Computed values

Crystal  Symmetry  Case  Method  Remark  Result  expt.
Ir2Ni5Pt7Ag2  No. 121  -  HSE03  doubtful  magnetic moment 0.63 μB/atom  -
GeSi2  No. 141  -  HSE  -  volume 20.9 Å³/atom  -
VPt3  Pm-3m  (311) surface, 3.5 Å film  HSE  -  density of states within about 0.2 eV of the Fermi level 0.377 states/eV per atom; spin polarisation near the Fermi level 24.42 %; largest spin moment on one atom 2.104 μB  -
TaMn5Al4  P4/mmm  -  r²SCAN  doubtful; without LO-TO splitting  highest zone-center phonon 304 cm-1  -
ScRh4Ga3  No. 166  (10-10)-oriented surface, 5.0 Å film  r²SCAN  -  work function 4.33 eV  -
Sr2Sn3O8  No. 12  (110)-oriented surface, 16.7 Å film  GGA-PBEsol  -  ionization potential 5.51 eV  -
Ca3LaNi8  No. 160  -  GGA-PBEsol  -  density of states within about 0.4 eV of the Fermi level 0.772 states/eV per atom  -
MgLa4N  No. 2  O atom occupying a N lattice site (O(N)), 1 in 6  r²SCAN  -  substitution energy -2.85 eV  -
Ti5MnIr6  No. 71  Pt atom occupying an Ir lattice site (Pt(Ir)) (13-fold site), 1 in 12  HSE  doubtful  substitution energy 0.06 eV  -
CaSiN2  I-42d  Bi substituting for Si, 1 in 16  HSE  -  calculated widest gap near the Fermi level 1.859 eV; calculated gap between filled and empty levels 1.228 eV; net spin moment of the cell 1 μB; largest spin moment on one atom 0.165 μB  undoped CaSiN2 (orthorhombic, Pbca): optical gap 4.16 eV (approximate value, diffuse reflection spectrum)
Pd20AgAu3  No. 139  -  HSE  -  calculated band gap 0.00 eV  -
Ti3Ir2CuGaAl2  No. 38  (010)-oriented surface, 12.4 Å film  GGA-PBEsol  -  surface energy 2.61 J/m2  -
Ti3Nb3Si4  Amm2  -  r²SCAN  -  lattice constant a 3.473 Å; lattice constant b 9.447 Å; lattice constant c 9.405 Å  -
Ti5V3Al2N6  P3m1  -  GGA-PBEsol  -  elastic constant C33 387.9 GPa; elastic constant C44 161.2 GPa; Poisson's ratio (Hill average) 0.220  -
Mo4STe7  No. 1  neutral Te vacancy (V(Te)) (site 7 of 7), 24-atom cell  r²SCAN+rVV10  -  mean outward shift of the defect site's first shell of neighbours -0.090 Å; largest shift of a host atom 0.115 Å  -
Pb4SeTe3  No. 2  Bi atom occupying a Pb lattice site (Bi(Pb)) (next to 1 Se and 5 Te), 1 in 16  HSE  doubtful: it includes the strain energy of another functional's geometry  substitution energy 1.20 eV  -
AgGaP2S6  C2  sheet, 2 layers  rVV10  -  calculated smallest direct gap 1.149 eV  -
CoAu2AgIn  P3m1  Al substituting for Co, 1 in 6  GGA-PBEsol  doubtful  net spin moment of the cell 6.118 μB  -
strontium pyroniobate  No. 12  neutral Nb vacancy (V(Nb)), 33-atom cell  r²SCAN+D3(BJ)  doubtful: the cell isn't fully relaxed  net spin moment of the cell 3 μB; largest spin moment on one atom 0.747 μB  -
Ruddlesden-Popper Sr3Mn2O7  -  Re atom occupying a Mn lattice site (Re(Mn)), 1 in 8  r²SCAN  not the ground state  net spin moment of the cell 22 μB; largest spin moment on one atom 2.917 μB  -
AgAuInBSe4  No. 82  -  GGA-PBEsol  -  volume 22.7 Å³/atom  -
Sb2AsS2  C2/m  Ir substituting for Sb (5-fold site), 1 in 12  BEEF-vdW  -  substitution energy 0.85 eV  -
Pb3SnSe3Te  No. 38  -  GGA-PBEsol  -  calculated gap between filled and empty levels 0.000 eV; calculated widest gap near the Fermi level 0.218 eV  -
ScTiSnN  No. 164  O atom occupying a N lattice site (O(N)) (next to 6 Ti), 1 in 8  SevenNet-l3i5 (machine-learned potential)  -  substitution energy -0.77 eV  -
In4Ga4As3Sb5  Pmm2  neutral As vacancy (site 2 of 3), 32-atom cell, from the pure elements  GGA-PBEsol  -  formation energy 2.32 eV  -
tetragonal spinel CuRh2O4  -  S atom occupying an O lattice site (S(O)), 1 in 16  HSE  doubtful: it includes the strain energy of another functional's geometry  substitution energy 0.90 eV  -
Zn3Mo2O9  No. 11  Ti atom occupying a Mo lattice site (Ti(Mo)) (site 2 of 2), 1 in 4  r²SCAN  -  lattice constant a 7.739 Å; lattice constant b 7.082 Å; lattice constant c 8.338 Å; mean distance from the doped site to its 4 nearest neighbours 1.813 Å; change in volume per atom -0.396 %  -
thallium oxychloride  No. 59  sheet, 1 layer  HSEsol  -  calculated band gap 2.22 eV  -
FePdSb4  No. 14  (010)-oriented surface, 12.7 Å film  HSE  doubtful: the cells may differ in a second way, such as a distortion that only some of them made, so their differences needn't come from the stated change  work function 4.36 eV  -
antiperovskite MgCo3C  No. 221  -  r²SCAN-L  -  density of states within about 0.4 eV of the Fermi level 0.680 states/eV per atom; spin polarisation near the Fermi level -17.86 %; largest spin moment on one atom 0.458 μB  -
Hf2Nb7C6  No. 1  -  PET-OMAD-S (machine-learned potential)  -  bulk modulus 200 GPa  -
MgMnBi2S4Br2  No. 12  P atom occupying a S lattice site (P(S)) (4-fold site), 1 in 12  GGA-PBEsol  not the ground state  net spin moment of the cell 14 μB; largest spin moment on one atom 4.183 μB  -